Formula & Symmetry & Method & Cell volume per atom [A^3/atom] \\
\hline
PtO(SeO4) & C2/c & r²SCAN+rVV10 & 11.1 \\
MgAu2S2 & I4/mmm & r²SCAN+rVV10 & 20.3 \\
Sc2Mo3 & I4/mmm & r²SCAN & 18.7 \\
BiCuNi2O6 & Pnma & r²SCAN+U+rVV10 & 10.9 \\